First-principles data

When the band of the O-H stretch of hydrogen-bonded OH bonded to Al and Si (one mode per cell) at the reacting site after the step Al-O-H* + HfCl4 → Al-O-HfCl3* + HCl (earlier: AlMe3 monomer binds at O-H and loses Me as CH4, then H2O replaces the grafted group's Me with OH, releasing CH4 (twice)) on α-cristobalite SiO2(101) with 4.9 single silanols per nm² (1.6 nm² cell) is calculated with GGA-PBEsol (remark: the product may have lower forms), the mean length of the stretching bonds is 1.019 Å.
When the band of the symmetric Mo-C stretch of C bonded to three Mo, O and W (mixed with the skeletal bend at C bonded to three Mo, O and W; the higher in wavenumber of 2 such; one mode per cell) at the reacting site after the step W(CO)6 → W(CO)5* + CO* on bare Mo(110) (1.1 nm² cell) is calculated with GGA-PBEsol (remark: the product may have lower forms), the mean length of the stretching bonds is 2.228 Å.
We ran GGA-PBEsol on the band of the O-H stretch of OH bonded to Ga and In (one mode per cell) at the reacting site before the step O-H* + Si(OEt)4 → O-Si(OEt)3* + EtOH on a-InGaZnO4 with 6.9 surface OH sites per nm² (simulation cell of 1.2 nm²) (remark: one small patch, and a learned potential made the glass) and found that its mean length of the stretching bonds is 0.975 Å.
We ran rev-vdW-DF2 on the band of the O-H stretch of hydrogen-bonded OH bonded to two Hf (the 3rd highest in wavenumber of 3 such; one mode per cell) at the reacting site after the step O-H* + TiCl4 → O-TiCl3* + HCl on hydroxylated monoclinic HfO2(-111), with 2.3 terminal OH and 2.3 bridging OH per nm² (1.3 nm² cell) (remark: the product may have lower forms) and found that its mean length of the stretching bonds is 1.015 Å.
When the band of the Si-N stretch of NH2 bonded to Si (mixed with the motion of the slab's own bonds; 5 modes per cell) at the reacting site before the step Ru(dmbd)(CO)3 → Ru(dmbd)(CO)2* + CO (dmbd = 2,3-dimethylbutadiene) on β-Si3N4(0001) with 6.0 NH2/nm² and 6.0 NH/nm² (simulation cell of 1.5 nm²) is calculated with rev-vdW-DF2, the mean length of the stretching bonds is 1.741 Å.
When the band of the symmetric N-H stretch of NH2 bonded to Ge (one mode per cell) at the reacting site after the step NH3(g) → NH2* + H* (at neighbouring atoms of two dimers in one row (bare Ge and bare Ge)) on clean Si(001)-2×1 (2.4 nm² cell) is calculated with rev-vdW-DF2 (remark: the product may have lower forms), the mean length of the stretching bonds is 1.026 Å.
When the band of the symmetric Ru-C stretch of CH3 bonded to two Ru (one mode per cell) at the reacting site after the step AlMe3 → AlMe2* + Me* on adsorbate-free Ru(0001) (simulation cell of 1.0 nm²) is calculated with r2SCAN+rVV10 (remark: the product may have lower forms), the mean length of the stretching bonds is 2.205 Å and the Cartesian force constant between the bond's two atoms (along the bond) is 4.8 eV/Å².
When the band of the O-H stretch of hydrogen-bonded OH bonded to two Al (2 modes per cell) at the reacting site before the step O-H* + Ru(EtCp)2 → O-Ru(EtCp)* + EtCpH on hydroxylated (0001) surface of α-Al2O3 at a bridging OH coverage of 15.3 nm⁻² (simulation cell of 1.4 nm²) is calculated with GGA-PBEsol, the mean length of the stretching bonds is 0.989 Å.